Calculated properties

Crystal; System; Method; Remark; Stable charge q for EV ≤ EF ≤ EC of Si [e]
Si4O5N2/Si(001) interface; Si dangling bond (backed by three Si, a centre of the Pb family) with added Br near the interface, 0.9 Å into the Si from interface 1; hybrid DFT (HSE06); "one site in one model; shallow levels aren't counted; a lower structure may be missing"; 0.00
Si dangling bond (backed by two O and one Si) with As in place of the Si near the interface of SiO2 on Si(001) (model 2); 0.9 Å into the amorphous SiO2 from interface 1; hybrid DFT (HSE06); "one site in one model; shallow levels aren't counted"; 0.00
O vacancy near the interface of Hf0.5Zr0.5O2/SiO2 on Si(001); 1.0 Å into the amorphous SiO2 from interface 4, the lower (001) face of Si against SiO2, at a site bonded to 2 Si; hybrid DFT (HSE06); "one site in one model; shallow levels aren't counted"; 0.00
near-interface O interstitial in HfSiO4/Si(001); 7.1 Å into the amorphous HfSiO4 from interface 2, the lower (001) face of Si against HfSiO4, bonded to 1 Hf + 1 O at charge 0, bonded to 1 Hf + 1 Si at charge -2; HISS; "one site in one model; shallow levels aren't counted"; -2
N replacing Si near the interface of HfO2 on Si(001); 1.8 Å into the Si from interface 1, the upper (001) face of Si against HfO2; TASK; "one site in one model; shallow levels aren't counted; includes a wider rearrangement of the stack"; -1
an N vacancy with added O near the interface of Si3N4 on Si(001); 0.3 Å into the amorphous Si3N4 from interface 1; HISS; "one site in one model; shallow levels aren't counted; the defect moves or rebonds away from this site; includes a wider rearrangement of the stack; its depth differs with its charge"; 1